- ZnMn2C (space group P63/mmc): rev-vdW-DF2 average DOS within approximately ±0.4 eV of the Fermi level 0.641 states/eV per atom, spin polarization around the Fermi energy -7.96 %, largest single-site spin moment (m_max) 2.148 μ_B
- HfPtSe3Te (space group P1): r²SCAN+D3(BJ) (remark: doubtful: the average over energy may be far from the value at the Fermi level itself, and can even change the other way) average DOS within approximately ±0.4 eV of the Fermi level 0.214 states/eV per atom
- Fe2TlS2 (space group I4/mmm), neutral S-on-Tl antisite, 25-atom cell: TM average DOS within approximately ±0.4 eV of the Fermi level 0.457 states/eV per atom
- In3AuPd5 (space group P63/mcm), neutral palladium vacancy (11-fold site), 36-atom cell: GGA-PBEsol average DOS within approximately ±0.4 eV of the Fermi level 0.358 states/eV per atom
- Ga3Ba2Si (space group Fmmm), neutral gallium vacancy (site 1 of 2), 24-atom cell: r²SCAN average DOS within approximately ±0.4 eV of the Fermi level 0.516 states/eV per atom
- Ag6Zn6Sn (space group C2/m), neutral Sn-on-Zn antisite (site 2 of 2), 26-atom cell: GGA-PBEsol average DOS within approximately ±0.4 eV of the Fermi level 0.244 states/eV per atom
- AlRh3 (space group P4/mbm), lead substituting for aluminum, 1 in 8: HSE06 average DOS within approximately ±0.4 eV of the Fermi level 0.526 states/eV per atom
- Ag5AuY6 (space group P2/m), zinc substituting for gold, 1 in 4: GGA-PBEsol average DOS within approximately ±0.4 eV of the Fermi level 0.775 states/eV per atom
- Zr2AgIn (space group I4/mmm): HSE06 average DOS within approximately ±0.4 eV of the Fermi level 0.786 states/eV per atom
- Ga7Cu5Sc (space group Cm), aluminum substituting for gallium (next to 4 Cu, 9 Ga and 1 Sc), 1 in 14: r²SCAN+SOC average DOS within approximately ±0.4 eV of the Fermi level 0.248 states/eV per atom
- Zn3FeY4 (space group P4/mmm): HSE06 (remark: doubtful: the cells may be in different spin or electronic states, so their differences needn't come from the stated change) average DOS within approximately ±0.4 eV of the Fermi level 0.617 states/eV per atom, spin polarization around the Fermi energy -3.44 %, largest single-site spin moment (m_max) 3.372 μ_B
- Ta2Pt9In (space group P4/mmm), Mo substituting for Ta, 1 in 4: GGA-PBEsol average DOS within approximately ±0.4 eV of the Fermi level 0.607 states/eV per atom, spin polarization around the Fermi energy 12.17 %, total magnetic moment per cell 2.034 μ_B, largest single-site spin moment (m_max) 1.145 μ_B
- ZnPdSr2 (space group R3m), neutral palladium-on-zinc antisite, 28-atom cell: r²SCAN average DOS within approximately ±0.4 eV of the Fermi level 0.584 states/eV per atom
- GaSrSi (space group I41md), neutral strontium vacancy, 30-atom cell: r²SCAN+D3(BJ)-ATM average DOS within approximately ±0.4 eV of the Fermi level 0.336 states/eV per atom
- WNb2Si3C6 (space group P3m1), germanium substituting for carbon (site 1 of 6), 1 in 24: vdW-DF2 average DOS within approximately ±0.4 eV of the Fermi level 0.316 states/eV per atom
- MgFe2 (space group Fd-3m), Pb substituting for Mg, 1 in 8: AM05 average DOS within approximately ±0.4 eV of the Fermi level 1.017 states/eV per atom, spin polarization around the Fermi energy -18.48 %, total magnetic moment per cell 27.87 μ_B, largest single-site spin moment (m_max) 1.818 μ_B
- MoAs2 (space group C2/m), calcium substituting for molybdenum, 16.7% Ca: MS0 average DOS within approximately ±0.4 eV of the Fermi level 0.334 states/eV per atom
- Hf3Rh2CuGaAl2 (space group Cm), Sn substituting for Al, 1 in 6: GGA-PBEsol (remark: doubtful: the average over energy may be far from the value at the Fermi level itself, and can even change the other way) average DOS within approximately ±0.4 eV of the Fermi level 0.360 states/eV per atom
- MoP (space group P3m1), germanium substituting for molybdenum, 1 in 18: LDA average DOS within approximately ±0.4 eV of the Fermi level 0.435 states/eV per atom
- AlMnAg2S4 (space group I-4), neutral silver vacancy (site 2 of 2), 32-atom cell: HSE06 (remark: doubtful: the average over energy may be far from the value at the Fermi level itself, and can even change the other way) average DOS within approximately ±0.4 eV of the Fermi level 0.299 states/eV per atom
- MnGdSi (space group P4/nmm): GGA-PBEsol average DOS within approximately ±0.4 eV of the Fermi level 0.843 states/eV per atom, spin polarization around the Fermi energy -19.84 %, largest single-site spin moment (m_max) 7.124 μ_B
- Ti5Ge3 (space group P63/mcm): AM05 average DOS within approximately ±0.4 eV of the Fermi level 0.758 states/eV per atom
- alpha-SnO (space group P4/nmm), Pd substituting for Sn, 1 in 16: r²SCAN+rVV10 average DOS within approximately ±0.4 eV of the Fermi level 0.029 states/eV per atom
- BaSrAg8Zn2 (space group P-6m2): HSE06 average DOS within approximately ±0.4 eV of the Fermi level 0.328 states/eV per atom, G_Hill 22.00 GPa, aggregate Young's modulus Y (VRH) 58.31 GPa, C11 83.42 GPa, C12 36.44 GPa, C13 41.48 GPa